monoclinic ZrO2 [P21/c], F on O's site next to N on O's site, charge -1, spin 1/2, on the O site with 4 Zr at a mean 2.21 Å and the O site with 3 Zr at a mean 2.09 Å, about C1 symmetry, nucleus: Zr with 7 O at 2.06 to 2.30 Å, 5.7 Å from the atom with the most spin by HSE06 hybrid DFT (remark: not checked against measurements) -> C_Q(⁹¹Zr) -24.2 MHz, asymmetry parameter of the electric-field-gradient (EFG) tensor 0.29